Calculated properties

Substitutional Sb on the Se site (site 2 of 4) in AgBSe2 in P1 (1 in 16) was studied in DFT-r2SCAN, where its net spin magnetic moment per cell equals 0.999 μ_B.
Within rVV10, a neutral vacancy on the Te sublattice (next to 6 Te) in SbTe5 in P2/m (48-atom cell) is found to have an electronic DOS in a window of about ±0.4 eV centered on the Fermi energy of 0.477 states/eV per atom.
a ScAu8Ga2(100) slab in P-1 (9.9 Å film) was studied in DFT-r2SCAN (remark: doubtful: it includes the strain energy of another functional's geometry), where its E_surf equals 0.86 J/m².
YRh4Ga6 in P-6m2 was studied in r2SCAN+rVV10, where its electronic DOS in a window of about ±0.4 eV centered on the Fermi energy equals 0.376 states/eV per atom.
Within MACE-MPA-0 (machine-learned potential), a neutral vacancy on the Se sublattice (site 6 of 6) in Rb2Si2Se5 in C2/c (36-atom cell, from the pure elements) is found to have a formation energy of 1.34 eV.
A neutral La vacancy (site 1 of 4) in La9ScSn2 in P4/mmm (24-atom cell) was studied in DFT-PBEsol, where its mean outward relaxation of the nearest neighbours around the defect equals -0.074 Å and its displacement d_max of the most displaced host atom equals 0.620 Å.
The (010) surface of TiNbAl6 in C2/m (9.5 Å film) was studied in PET-OMat-S (machine-learned potential), where its E_surf equals 1.81 J/m².
Within DFT-PBEsol, substitutional O on the F site in Rb2PbZnF6 in Fm-3m (1 in 24) (remark: doubtful: the cell isn't fully relaxed) is found to have an energy of substitution of 3.28 eV.
Within DFT-HSE06, a Ta2NbWC4(110) slab in P4mm (8.8 Å film) (remark: doubtful: it includes the strain energy of another functional's geometry) is found to have an E_surf of 1.59 J/m².
Within MS-B86bl, DyAl3 in Pm-3m is found to have a cell volume per atom of 19.2 Å^3/atom.
Within DFT-r2SCAN, a neutral Pd antisite on the Zr site (14-fold site) in Zr3Pd4P4 in Immm (33-atom cell) is found to have an electronic DOS in a window of about ±0.4 eV centered on the Fermi energy of 0.371 states/eV per atom.
Substitutional In on the Ga site (8-fold site) in MgNi4Ga3 in R-3m (1 in 12) was studied in DFT-PBEsol, where its energy of substitution equals 0.90 eV.
GaAl3SbPAs2 in Amm2 was studied in DFT-HSE06, where its directionally averaged hole effective mass (harmonic mean) equals 0.203 mₑ, its Hill shear modulus equals 42.94 GPa, its polycrystalline Young's modulus (Hill) equals 107.5 GPa, its enthalpy of mixing ΔH_mix from the Amm2 end members GaAl3P2As2 and GaAl3Sb2As2 equals 14.58 meV atom⁻¹, its Hill-averaged Poisson ratio equals 0.252 and its Vickers hardness HV from an empirical formula equals 6.484 GPa.
Cu8Li5Zn in C2/m was studied in r2SCAN+D3(BJ), where its electronic DOS in a window of about ±0.4 eV centered on the Fermi energy equals 0.277 states/eV per atom.
A neutral Cu interstitial in Zn7S4Te3 in R3m (42-atom cell, from the pure elements) was studied in DFT-PBEsol, where its formation energy equals 2.12 eV.
Hf2TiVN4 in R-3m was studied in SevenNet-l3i5 (machine-learned potential), where its compression modulus equals 255 GPa.